First-principles data

We ran r2SCAN with HSE06's shift on amorphous Si42Hf32Ge26 oxide (remark: a learned potential made the glass) and found that its calculated optical gap E_opt from Tauc extrapolation is 5.83 eV and its refractive index at 633 nm is 1.678.
When amorphous Si72Mg28 oxide is calculated with r2SCAN with HSE06's shift (remark: a learned potential made the glass), the calculated optical gap E_opt from Tauc extrapolation is 6.45 eV and the refractive index at 633 nm is 1.528.
When amorphous Zr46La21Si17Ba16 oxynitride with 39% N is calculated with r2SCAN with HSE06's shift (remark: a learned potential made the glass), the calculated optical gap E_opt from Tauc extrapolation is 3.43 eV and the refractive index at 633 nm is 2.220.
We ran r2SCAN with HSE06's shift on InHfSnWOx glass (In:Hf:Sn:W = 47:27:19:7) (remark: a learned potential made the glass) and found that its calculated optical gap E_opt from Tauc extrapolation is 3.37 eV and its refractive index at 633 nm is 2.083.
We ran r2SCAN with HSE06's shift on amorphous Si65Ba35 oxynitride with 33% N (remark: a learned potential made the glass) and found that its calculated optical gap E_opt from Tauc extrapolation is 4.66 eV and its refractive index at 633 nm is 1.768.
When AlSiMgOx glass (Al:Si:Mg = 37:37:26) is calculated with r2SCAN with HSE06's shift (remark: a learned potential made the glass), the calculated optical gap E_opt from Tauc extrapolation is 5.94 eV and the refractive index at 633 nm is 1.607.
When Ge–Sb–Te–Se glass (14 at.% Ge, 16 at.% Sb, 63 at.% Te and 7 at.% Se) is calculated with r2SCAN with HSE06's shift (remark: a learned potential made the glass; this method failed a lab check: Tauc gap, between like materials), the calculated optical gap E_opt from Tauc extrapolation is 0.622 eV.
We ran r2SCAN with HSE06's shift on amorphous In18Ga8Te74 (remark: a learned potential made the glass; this method failed a lab check: Tauc gap, between like materials) and found that its calculated optical gap E_opt from Tauc extrapolation is 0.803 eV.
When Al-La-O-N glass (cation ratio Al:La = 70:30, N/(N+O) = 0.32) is calculated with r2SCAN with HSE06's shift (remark: a learned potential made the glass), the calculated optical gap E_opt from Tauc extrapolation is 4.21 eV and the refractive index at 633 nm is 1.977.
We ran r2SCAN with HSE06's shift on amorphous Zr88Al6Y6 oxide (remark: a learned potential made the glass) and found that its calculated optical gap E_opt from Tauc extrapolation is 5.00 eV and its refractive index at 633 nm is 2.203.
We ran r2SCAN with HSE06's shift on TiNbAlOx glass (Ti:Nb:Al = 75:15:10) (remark: a learned potential made the glass) and found that its calculated optical gap E_opt from Tauc extrapolation is 4.02 eV and its refractive index at 633 nm is 2.346.
When SiBaAlZrOx glass (Si:Ba:Al:Zr = 46:22:16:16) is calculated with r2SCAN with HSE06's shift (remark: a learned potential made the glass), the calculated optical gap E_opt from Tauc extrapolation is 5.83 eV and the refractive index at 633 nm is 1.683.
We ran r2SCAN with HSE06's shift on Si-Al-O-N glass (cation ratio Si:Al = 70:30, N/(N+O) = 0.19) (remark: a learned potential made the glass) and found that its calculated optical gap E_opt from Tauc extrapolation is 5.91 eV and its refractive index at 633 nm is 1.642.
When Ge–Te–Se glass (17 at.% Ge, 33 at.% Te and 50 at.% Se) is calculated with r2SCAN with HSE06's shift (remark: a learned potential made the glass; this method failed a lab check: Tauc gap, between like materials), the calculated optical gap E_opt from Tauc extrapolation is 1.11 eV.
We ran r2SCAN with HSE06's shift on amorphous Al67Si33 oxide (remark: a learned potential made the glass) and found that its calculated optical gap E_opt from Tauc extrapolation is 5.97 eV and its refractive index at 633 nm is 1.606.
When Ge–Si–Se–S glass (30 at.% Ge, 16 at.% Si, 41 at.% Se and 13 at.% S) is calculated with r2SCAN with HSE06's shift (remark: a learned potential made the glass; this method failed a lab check: Tauc gap, between like materials), the calculated optical gap E_opt from Tauc extrapolation is 1.09 eV.